DFT results

| Compound | System | Method | Remark | ¹⁷O NMR quadrupolar coupling parameter C_Q [MHz] | EFG asymmetry parameter η |
|---|---|---|---|---|---|
| amorphous InGaZnO4 (cooled at 3 K/ps) | O atom (bonded to 3 In and 1 Ga; 3.89 Å from the defect) at interstitial H (charge +1; as a hydroxyl; nearest metals Zn at 2.3 Å, Ga at 2.4 Å, Zn at 2.4 Å, In at 2.6 Å and Zn at 2.7 Å) | r²SCAN | such values missed their lab check; a learned potential made the glass | -3.00 | 0.46 |